DFT results

DFT-PBE gives WPbS2Se2 in P3m1 a density of states within about 0.2 eV of the Fermi level of 0.587 states/eV per atom. PET-OMat-S (machine-learned potential) gives Ga5BP6 in P3m1 a formation energy of -0.29 eV/atom. DFT-PBE predicts that lanthanum lutetium aluminum selenide (La2LuAl3Se9) in Cmmm (at 6 GPa) (remark: doubtful) has a density of states within about 0.4 eV of the Fermi level of 0.142 states/eV per atom. DFT (r2SCAN) gives niobium phosphide (NbP) in P-6m2 (remark: doubtful: it includes the strain energy of another functional's geometry) a formation energy of -1.05 eV/atom.